We ran PBE+U on rhombohedral Bi2CrFeO6 (space group R3) and found that its a-axis length is 5.609 Å and its length of lattice vector c is 13.96 Å.
When orthorhombic SiO2 (space group Pccn) (-0.8% biaxial strain in the (100) plane) is calculated with GGA-PBEsol, the a-axis length is 4.766 Å, the lattice parameter b is 8.028 Å, the length of lattice vector c is 8.568 Å, the calculated density is 2.435 g/cm3, the mean nearest-neighbour (NN) spacing is 1.612 Å and the minimum distance from Si to its nearest neighbors is 1.606 Å. Measurements on unstrained SiO2 (amorphous, fused quartz fiber) find a density of 2.2 g/cm³.
When RhNiCu (space group I4mm) is calculated with GGA-PBE, the a-axis length is 2.650 Å, the length of lattice vector c is 10.68 Å, the calculated density is 9.977 g/cm3, the mean nearest-neighbour (NN) spacing is 2.542 Å, the minimum distance from Rh to its nearest neighbors is 2.559 Å and the longest Rh–neighbour distance in the first coordination sphere is 2.660 Å.
When monoclinic Ti4CN3 (space group C2/m) (+1.5% biaxial strain in the (001) plane) is calculated with r2SCAN meta-GGA, the a-axis length is 10.15 Å, the lattice parameter b is 3.057 Å, the length of lattice vector c is 5.181 Å, the calculated density is 5.150 g/cm3, the mean nearest-neighbour (NN) spacing is 2.119 Å and the minimum distance from C to its nearest neighbors is 2.110 Å.
When trigonal GaB5N4As2 (space group P3m1) (at 2 GPa) is calculated with rev-vdW-DF2, the a-axis length is 2.570 Å, the length of lattice vector c is 23.02 Å, the calculated density is 4.156 g/cm3, the mean nearest-neighbour (NN) spacing is 1.749 Å, the minimum distance from As to its nearest neighbors is 2.240 Å and the longest As–neighbour distance in the first coordination sphere is 2.570 Å.
When gamma-In2Se3 is calculated with GGA-PBEsol, the a-axis length is 7.154 Å, the length of lattice vector c is 19.44 Å, the calculated density is 5.396 g/cm3 and the mean nearest-neighbour (NN) spacing is 2.589 Å. As measured, it has a = 7.11, c = 19.3 Å (hexagonal). As measured, In2Se3 (orthorhombic) has a density of 5.67 g/cm³.
When orthorhombic TiNbGe4 (space group F222) (at 5 GPa) is calculated with r2SCAN meta-GGA, the a-axis length is 4.954 Å, the lattice parameter b is 8.548 Å, the length of lattice vector c is 8.755 Å, the calculated density is 7.728 g/cm3, the mean nearest-neighbour (NN) spacing is 2.603 Å and the minimum distance from Ti to its nearest neighbors is 2.619 Å.
We ran GGA-PBE on Heusler FeCo2Ge (space group Fm-3m) and found that its a-axis length is 5.736 Å, its calculated density is 8.668 g/cm3 and its mean nearest-neighbour (NN) spacing is 2.484 Å. Experiment gives it a = 5.743 Å.